Computed values

Q: What does r2SCAN-L give for Ba2Ca2ZnCu [Amm2]?
A: The calculated band gap Eg is 0.0 eV.

Task: estimate the AM05 result for LaLuO3 (lanthanum lutetium oxide) [#156] (+1.5% strain applied along the [11-20] axis).
Answer: calculated band gap Eg 4.1 eV
When unstrained LaLuO3 (perovskite, Pnma) is measured, the optical gap is 5.6 eV.

Q: What does DFT-HSE06 give for KInI3 [#146]?
A: The calculated band gap Eg is 1.4 eV.

Q: What does DFT-HSE06 give for SnZn4SSe4 [R3m]?
A: The calculated band gap Eg is 0.0 eV.

Task: estimate the SCAN+rVV10 result for Ba2FePbS6 [#123].
Answer: calculated band gap Eg 0.0 eV

Q: What does DFT-HSE06 give for rock-salt indium monophosphide (+2.4% strain applied along the [110] axis)?
A: The calculated band gap Eg is 0.0 eV.
In the lab, unstrained InP (phase not stated) shows a band gap of 1.34 eV (ion-implanted).

Q: What does MGGAC give for Hf2TeSeH2Br2 [#6]?
A: The calculated band gap Eg is 2.1 eV.

Task: estimate the DFT-HSE06 result for LaNiAl [#187].
Answer: calculated band gap Eg 0.0 eV
When LaNiAl (phase not stated) is measured, the band gap is 0 eV (a metal, no gap).

Task: estimate the vdW-DF-C09 result for VRu3 [#221].
Answer: calculated band gap Eg 0.0 eV

Q: What does DFT (LDA) give for LaNiSb2 [#129]?
A: The calculated band gap Eg is 0.0 eV.

Q: What does B3PW91 give for ScBiO3 [#9] (+1.5% strain applied along the [001] axis)?
A: The calculated band gap Eg is 4.3 eV.

Task: estimate the TPSSh result for CdZn4S3Te2 [#44].
Answer: calculated band gap Eg 1.4 eV